Crystal  System  experimental value  Method  Remark  Result
the gas-phase dissociative ionization e⁻ + InCl3(CO) → InCl3 + CO⁺ + 2 e⁻  -  -  B2GP-PLYP-D3(BJ)//ωB97X-D3(BJ)  not checked against measurements  thermochemical threshold energy at 0 K 14.41 eV
gas-phase dissociation AlCl2(OPh) → AlCl(OPh) + Cl  -  -  ωB97M-V//ωB97X-D3(BJ)  not checked against measurements  bond dissociation energy at 0 K 5.09 eV
Ru–CH3C(CH2)C(CH2)CH2 bond cleavage in adsorbed Ru(CH3C(CH2)C(CH2)CH2) on Ru(10-15), with both fragments staying adsorbed  -  -  RPBE//rev-vdW-DF2  this method puts whole depositions too far uphill  reaction energy (each species adsorbed separately) 0.23 eV
the reaction CH2NC* → CHNC* + H* on Sc/Si-terminated ScSi(010) (axes c < a < b)  -  -  rev-vdW-DF2  -  C-H distance in the transition state (breaking bond) 1.70 Å; magnitude of the transition state's imaginary frequency (rigid slab) 999 cm-1; net Bader charge on the adsorbate in the transition state -1.91 e; zero-point correction to the forward barrier -0.18 eV
single Bi atom on suspended graphene with a one-ring pore (six C atoms removed) and O substituted at its 6 rim sites  as adsorbed  -  r2SCAN+rVV10  this method missed its lab check  distance from the sheet's mid-plane 2.53 Å
gaseous RhCl3  name: rhodium trichloride  -  B2GP-PLYP-D3(BJ)//ωB97X-D3(BJ)  not checked against measurements; a ground state's spin is unsure; spin-contaminated; an electronic state is unsure  vertical ionization energy 10.32 eV
gas-phase reaction Al(CH2CHCH2)(CH3)2 → Al(CH3)2 + CH2CHCH2  -  -  a collision-limit estimate on ωB97M(2)//PBE0-D3(BJ) with Lindemann falloff  not checked against measurements  log10 of an upper bound on the rate constant in s⁻¹ (300 °C, in 100 Pa of N2) -7.9
Pca2₁ Hf0.5Zr0.5O2 with 6.25% Gd on cation sites, compensated by vacancies on 1.56% of O sites  uniform switching through the tetragonal structure, (111) film, ε_biax = +1%, one quasirandom Hf15Zr15Gd2O63 cell  -  HSE06 on r2SCAN+rVV10 geometries  not checked against measurements; the tetragonal structure is distorted  switching barrier 45.6 meV per formula unit
Cu(111) (clean surface)  N atom (in C2H6N; bonded to 2 C, and to 2 Cu of the surface) of the adsorbed product of the step SiMe3* → SiMe2* + Me* (earlier: SiMe3(NMe2) dissociates at its bond to NMe2), surface coverage 1.14 nm⁻²  -  r2SCAN on r2SCAN+rVV10 geometries  the product may have lower forms  Bader charge of N (ground state) -1.15 e; Bader charge of N (with the core hole, counting its charge) -1.15 e; adsorbate's gain of Bader electrons with the core hole (which overstates the charge transfer) 0.67
hydroxylated monoclinic ZrO2(-111) facet bearing 4.5 bridging OH groups per square nanometer  H2O adsorbed on a full inhibitor layer of butanethiol (bound by BuSH + OH* → C4H9S* + H2O; 3.0 per nm²), simulation cell cross-section 1.33 nm²  -  transition-state theory on rev-vdW-DF2//r2SCAN+rVV10  r2SCAN+rVV10 missed its lab check on layers' densities and losses  Arrhenius activation energy of molecular desorption (250 °C) 0.69 eV; log10 of the rate constant of molecular desorption in s⁻¹ (150 °C) 8.1; log10 of the rate constant of molecular desorption in s⁻¹ (250 °C) 9.7; log10 of the rate constant of molecular desorption in s⁻¹ (350 °C) 10.7; log10 of the rate constant of molecular desorption in s⁻¹ (450 °C) 11.5
SnO2 (P42/mnm) with Nb on 4.17% of the Sn sites (1.1×10²¹ cm⁻³)  periodic array of neutral dopants, at the undoped r2SCAN lattice, no spin-orbit coupling  -  TASK on r2SCAN geometries  the same calculation in HSE06 missed its lab check; dopant states pin the Fermi level, so the carrier count is an estimate  theoretical change in the band gap on doping (between the host-like band edges) 0.152 eV
gas-phase dissociative ionization e⁻ + TaCl4(acac) → TaCl3(acac)⁺ + Cl + 2 e⁻  acac: acetylacetonato  -  r2SCAN-D4//ωB97X-D3(BJ)  not checked against measurements  thermochemical threshold energy at 0 K 9.99 eV
bare Si(100) p(2×2) surface with tilted dimers  Cl atom (in Cl3Si; bonded to Si; one of 3 alike) of reacted SiCl4 (split into Cl3Si (on Si) and Cl (on Si)), surface coverage 0.85 nm⁻²  -  r2SCAN on r2SCAN+rVV10 geometries  other products may be lower  Bader charge of Cl (ground state) -0.73 e; Bader charge of Cl (with the core hole, counting its charge) 0.01 e; adsorbate's gain of Bader electrons with the core hole (which overstates the charge transfer) 0.32; range of the initial-state Cl 2p3/2 shifts over the like atoms (highest less lowest) 0.09 eV
aqueous conversion of [Cd(C4H4O6)(H2O)5] (capped trigonal prismatic, singlet, ligand bound by 1 alcohol OH and 1 carboxyl O, protonated at alcohol O and coordinated alcohol O) to [Cd(C4H4O6)(H2O)4] (capped octahedral, singlet, ligand bound by 2 alcohol OH and 1 carboxyl O, protonated at coordinated alcohol O ×2)  balanced by liquid water; ligand, in any protonation state: L-tartrate  -  LC-ωPBE-D3(BJ)/SMD//B3LYP-D4 with no outer waters  not checked against measurements  standard Gibbs energy change at 25 °C -9.5 kJ/mol
inward diffusion of O at the ferromagnetic Co(0001) surface  2.1 × 10¹⁴ O atoms/cm², migration from the most favorable site no deeper than 2.15 Å to the most favorable one 2.15–4.3 Å deep  -  RPBE + harmonic transition-state theory on rescaled rev-vdW-DF2 geometries and vibrations  -  log10 of the rate constant in s⁻¹ (200 °C) -4.3; log10 of the rate constant in s⁻¹ (300 °C) -1.3; log10 of the rate constant in s⁻¹ (400 °C) 0.8
gaseous Rh(chd)  name: (1,3-cyclohexadiene)rhodium  -  ωB97X-D3(BJ)  -  Hirshfeld charge on the Rh atom 0.19 e; Hirshfeld charge on the 1,3-cyclohexadiene ligand -0.19 e; Hirshfeld spin population on the Rh atom 0.85; Hirshfeld spin population on the 1,3-cyclohexadiene ligand 0.15
rs-MgO (16-f.u. supercell, 4 Mg replaced with Be)  (001) film in coherent epitaxy on TiN, one quasi-random atomic arrangement of symmetry P1  -  GGA-PBEsol  not checked against measurements  lowest zone-center optical phonon (32-atom cell, no LO-TO splitting) 164 cm-1; highest zone-center optical phonon (32-atom cell, no LO-TO splitting) 944 cm-1
α-alumina  N–C defect pair (NO–CO), charge +1, spin 1, about C1 symmetry, nucleus: Al with 5 O at 1.86 to 1.99 Å and 1 C at 2.02 Å, 2.02 Å from the atom with the most spin  -  DD-PBE0 on HSE06 geometries  the ground state is unsure; the isotropic part lacks core polarization  isotropic ²⁷Al hyperfine coupling a 64.2 MHz; axial ²⁷Al hyperfine coupling b (A∥ = a + 2b) 7.34 MHz
dissociation step c-CH(O)CHCHCHCH(ad) → c-C5H5(ad) + O(ad) on molybdenum (111)  -  -  rev-vdW-DF2  this method missed its lab check  activation barrier from the adsorbed reactant 0.27 eV
additional H atom in a-TiSi  single-cell value, strongest binding site, Ti neighbor distances 1.84/1.90/1.94/1.96 Å, w/o ZPE  -  r²SCAN  not checked against measurements; a learned potential made the glass  solution energy at the most stable site (per atom, from H2 gas) -0.53 eV
α-cristobalite SiO2(101) surface with 4.9 single silanol groups per nm²  C atom (in C7H11Ru; bonded to 2 H, C and Ru; one of 2 alike) of the adsorbed product of the step O-H* + Ru(EtCp)(dmpd) → O-Ru(dmpd)* + EtCpH (dmpd = 2,4-dimethylpentadienyl), surface coverage 0.61 nm⁻²  -  HSE06 ΔSCF on r2SCAN+rVV10 geometries  not checked against measurements; the product may have lower forms  core-level C 1s binding-energy shift (relative to C bonded to 2 H, C and Ru in gaseous Ru(EtCp)(dmpd)) 0.68 eV
amorphous Si2N2O with 1.7 NH2, 3.4 OH and 3.4 NH per nm²  C atom (in C5HF6O2, which has no bond to the surface; bonded to O and 2 C; one of 2 alike) of reacted hexafluoroacetylacetone (enol) (split into C5HF6O2 (with no bond to the surface) and H (on N)), surface coverage 0.85 nm⁻²  -  r2SCAN+rVV10  one small patch, and a learned potential made the glass; the surface is metastable, as it has a lower form; other products may be lower  bond length C-O 1.26 Å; shortest bond length C-C 1.39 Å; longest bond length C-C 1.54 Å; height above the adsorbate-free surface's top heavy atom 1.2 Å
gas-phase ion-pair formation e⁻ + MgCl(OSiMe3) → Mg(OSiMe3)⁺ (rearranged) + Cl⁻ + e⁻  -  -  ωB97M-V//ωB97X-D3(BJ)  not checked against measurements  thermochemical threshold energy at 0 K 8.21 eV
β-gallium oxide  N dopant on an O site (NO), O sublattice position coordinated by 3 Ga atoms, mean separation 1.87 Å, total spin magnetization 1 μB (charge state 0), 0 μB (charge state -1), metastable state of the -1 defect  Ga2O3 (β, C2/m): defect level above the valence band = 0.165 eV (film, for N, acceptor)  HSE  -  transition level above valence band (0/-1) 2.96 eV; transition level below conduction band (0/-1) 1.25 eV